{"compound": "hydrogen at the coincidence-lattice interface of copper (111) with the nitrogen-terminated (0001) face of WC-type TaN", "system": "substitutional on Cu (1.8 Å from the interface plane, one solute per 0.66 nm²), 4:3 commensurate cells, misorientation 30°, TaN strains -0.6% and -0.6%", "method": "r2SCAN", "remark": "not checked against measurements; an idealized interface, with no sites tried inside the TaN; the solute relaxes over 1 Å off that site", "E_seg relative to an interstitial site in bulk Cu (negative if bound) [eV]": 0.20}